compound  case  functional  remark  defect contribution to the mean phonon scattering rate at 0.5 THz [ns⁻¹]  defect contribution to the mean phonon scattering rate at 1 THz [ns⁻¹]  defect contribution to the mean phonon scattering rate at 1.5 THz [ns⁻¹]  defect contribution to the mean phonon scattering rate at 2 THz [ns⁻¹]  defect contribution to the mean phonon scattering rate at 3 THz [ns⁻¹]  defect contribution to the mean phonon scattering rate at 4 THz [ns⁻¹]
zincblende GaAs  interstitial zinc, charge state +1, 1 unpaired electron, free-carrier scattering neglected, defect concentration 1 × 10²⁰ cm⁻³  HSE06 (partly with r2SCAN force constants) + T-matrix and Boltzmann transport  the same calculation in r2SCAN missed its lab check on dopants that give free carriers; the defect's scattering is probably a little low; leaves out scattering by the defect's spin or reorientation; from a small supercell, whose images affect the defect strongly  0.026  0.66  12  71  37  60